Calculated properties

- DyNiSb$_{2}$ (dysprosium nickel antimonide) (space group P4/nmm): DFT (r2SCAN) average volume per atom 22.1 A^3/atom